formula, space group, case, method, remark, ΔEf [eV]
tetragonal In3MgBa, I4mm, "neutral vacancy on the In sublattice (5-fold site), 25-site supercell, all Δμ = 0 relative to the elemental phases", GGA-PBEsol, -, 1.31
tetragonal Ru5WSc4, P4/mmm, "neutral Sc-on-W antisite defect, 40-site supercell, all Δμ = 0 relative to the elemental phases", r²SCAN-L, doubtful: it includes the strain energy of another functional's geometry, -1.75
monoclinic Ir8ZrY3, Cm, "neutral vacancy on the Ir sublattice (site 2 of 4), 36-site supercell, all Δμ = 0 relative to the elemental phases", r²SCAN+SOC, doubtful: it includes the strain energy of another functional's geometry, 2.34
cubic FeTiTe, F-43m, "neutral Te-on-Ti antisite defect, 48-site supercell, all Δμ = 0 relative to the elemental phases", r2SCAN meta-GGA, -, 3.71
tetragonal Y2SiS, I4_1/amd, "neutral vacancy on the S sublattice, 32-site supercell, all Δμ = 0 relative to the elemental phases", HSE06 hybrid DFT, doubtful: it includes the strain energy of another functional's geometry, 4.94
Hf2PtS6, P-3m1, "neutral Pt vacancy, 36-atom cell, from the pure elements", GGA-PBEsol, doubtful: it includes the strain energy of another functional's geometry, 4.02
tetragonal InCu2O4, I4_1/a, "neutral In-on-Cu antisite defect, 28-site supercell, all Δμ = 0 relative to the elemental phases", PET-OMat-S (machine-learned potential), -, -0.88
orthorhombic GaIn2P3, Pmm2, "neutral vacancy on the Ga sublattice, 24-site supercell, all Δμ = 0 relative to the elemental phases", HSE06 hybrid DFT, doubtful: it includes the strain energy of another functional's geometry, 5.35
cubic SrBaSi, F-43m, "neutral vacancy on the Si sublattice, 24-site supercell, all Δμ = 0 relative to the elemental phases", r2SCAN meta-GGA, -, 1.69
hexagonal InPd3, P6_3/mmc, "neutral In-on-Pd antisite defect, 24-site supercell, μ_Pd at the Pd-rich limit", LAK, doubtful: it includes the strain energy of another functional's geometry, 1.34
Hg2Zn5Te7, I-4m2, "neutral Zn vacancy (site 1 of 3), 28-atom cell, from the pure elements", r2SCAN meta-GGA, -, 2.51
tetragonal Co3Fe, I4/mmm, "neutral O interstitial, 32-site supercell, μ_Co at the Co-rich limit", BEEF-vdW, doubtful: it includes the strain energy of another functional's geometry, 0.49
cubic Fe11Ge5, Pm-3m, "neutral Fe-on-Ge antisite defect (site 2 of 3), 32-site supercell, μ_Ge at the Ge-rich limit", GGA-PBEsol, -, 0.97
trigonal NbSi4C5, P3m1, "neutral vacancy on the Si sublattice (site 4 of 4), 70-site supercell, all Δμ = 0 relative to the elemental phases", r2SCAN meta-GGA, -, 7.59
trigonal Mo2W2S5Te3, P3m1, "neutral O interstitial, 48-site supercell, all Δμ = 0 relative to the elemental phases", MS1, doubtful: it includes the strain energy of another functional's geometry, -0.36
orthorhombic AgCsF3, Cmmm, "neutral vacancy on the Cs sublattice, 30-site supercell, all Δμ = 0 relative to the elemental phases", HSE06 hybrid DFT, doubtful: it includes the strain energy of another functional's geometry, 5.02